formula, space group, system, functional, remark, result
AlIn2P2As, #156, -, DFT-LDA, -, theoretical largest gap near E_F 0.600 eV; theoretical energy of the lowest unoccupied state relative to the highest occupied state 0.600 eV
hexagonal Na3Sb, -, "neutral Cu_i, 24-atom cell", r²SCAN, "doubtful: the moment doesn't fit the electron count, so bands are partly filled on this k-mesh", cell spin magnetic moment 0.847 μB; maximum local spin moment 0.015 μB
GaInO3, R3, "Zn substituting for In (3-fold site), 12.5% Zn", r²SCAN+D4, -, cell spin magnetic moment 1 μB; maximum local spin moment 0.104 μB
CaMgS2, R-3m, -, DFT-LDA, -, average volume per atom 19 A^3/atom
In2Sc2YN5, #44, -, DFT-LDA, doubtful: it includes the strain energy of another functional's geometry, heat of formation -1.3 eV per atom
Nb2CS2, -, "Sb_S in a sheet, 25% Sb", PBEsol+SOC, doubtful, E_vac − E_F 5.6 eV
NbTaLiNaO6, #146, -, WC, doubtful: it includes the strain energy of another functional's geometry, heat of formation -2.7 eV per atom
Ga4In2As3P3, #8, -, DFT-LDA, -, hole effective mass (harmonic mean over directions) 0.104 m₀